{"formula": "Co3Fe2", "sg": "#139", "xc": "r2SCAN meta-GGA", "formation energy [eV/atom]": -0.18}
{"formula": "CuGaSe2(110) with a CaTiO3(001) overlayer", "xc": "r2SCAN+rVV10", "work of separation [J/m²]": 1.08, "shortest distance across [Å]": 1.90, "interface dipole [eV]": -1.44}
{"formula": "AgInSe2(101) with a cubic GaN(110) overlayer", "xc": "r2SCAN+rVV10", "work of separation [J/m²]": 0.783, "shortest distance across [Å]": 2.15, "interface dipole [eV]": -0.109}
{"formula": "Ga2InN3", "sg": "#36", "xc": "r2SCAN+rVV10, without spin-orbit coupling, at 300 K", "density-of-states mass of the electrons [mₑ]": 0.14, "density-of-states mass of the holes [mₑ]": 2.30}
{"formula": "film of Au2O3(110) on GaAs(110)", "xc": "r2SCAN+rVV10 with HSE06 band edges", "valence offset (film less substrate) [eV]": -0.720, "conduction offset (film less substrate) [eV]": 0.475}
{"formula": "In0.1875Al0.625Ga0.1875As/GaAs0.8125P0.1875 on GaAs(001)", "xc": "HSE06 with spin–orbit coupling", "electron barrier from the first layer into the second [eV]": -0.153, "hole barrier from the first layer into the second [eV]": -0.218, "calculated first layer's gap [eV]": 1.83, "calculated second layer's gap [eV]": 1.46}
{"formula": "4H SiC(0001)B with a HfS2(0001) overlayer, coincidence cell 2", "xc": "r2SCAN+rVV10", "work of separation [J/m²]": 0.792, "shortest distance across [Å]": 2.21, "interface dipole [eV]": 0.178}
{"formula": "CdSnP2(100) with a Ba2ZrO4(001) overlayer", "xc": "r2SCAN+rVV10", "work of separation [J/m²]": 0.542, "shortest distance across [Å]": 1.67, "interface dipole [eV]": -3.56}
{"formula": "MgAl2Se4(0001) with an Ag(111) overlayer", "xc": "r2SCAN+rVV10", "shortest distance across [Å]": 3.07, "interface dipole [eV]": 0.777}
{"formula": "Ca(111)/MgCN2(01-12) Schottky contact", "xc": "r2SCAN+rVV10 with HSE06 band edges", "remark": "this method failed a lab check: a barrier's change between two metals on one substrate", "electron barrier [eV]": 1.15, "hole barrier [eV]": 3.88}
{"formula": "Sb3Pd on a-HfO2", "xc": "r2SCAN meta-GGA", "remark": "a learned potential made the glass", "work function of the parted electrode [eV]": 4.40, "unrelaxed work of separation [J/m²]": 0.250}
{"formula": "trigonal SiO2(01-11) with a K2Te(110) overlayer, coincidence cell 3", "xc": "r2SCAN+rVV10", "shortest distance across [Å]": 2.45}
{"formula": "SnS2(0001) with a Sr3GaN3(0001) overlayer", "xc": "r2SCAN+rVV10", "work of separation [J/m²]": 0.570, "shortest distance across [Å]": 3.14, "interface dipole [eV]": -1.76}
{"formula": "film of CrSBr(001) on monoclinic BiVO4(110)", "xc": "r2SCAN+rVV10 with HSE06 band edges", "valence offset (film less substrate) [eV]": -0.161, "conduction offset (film less substrate) [eV]": -1.57}
{"formula": "LaAlxSc1−xO3 (x = 0.5)–Ba0.5Sr0.5Ti0.25Ge0.75O3 heterointerface on LaGaO3(001)", "xc": "a dielectric-dependent hybrid with spin–orbit coupling", "remark": "this method failed a lab check: barrier for electrons", "electron barrier from the first layer into the second [eV]": -2.73}
{"formula": "CuInS2(101) with a NaErS2(0001) overlayer", "xc": "r2SCAN+rVV10", "work of separation [J/m²]": 0.269, "shortest distance across [Å]": 2.78, "interface dipole [eV]": -1.32}